Simulation summary

compound, space group, case, method, remark, highest optical phonon frequency at Γ [cm⁻¹]
InSn, P63/mmc, -, PBE+D3(BJ), without LO-TO splitting, 123
CuPt-ordered Ga₀.₅Al₀.₅As, R3m, "+3.6% strain along [0001], no Poisson relaxation", PBEsol, without LO-TO splitting, 342
Pb3SnTi2O9, P4/mmm, -, SevenNet-l3i5 (machine-learned potential), without LO-TO splitting, 728
Ba₂HgZnO₄, P4/mmm, under biaxial strain of +2% in the (001) plane, MACE-MPA-0 (machine-learned potential), without LO-TO splitting, 601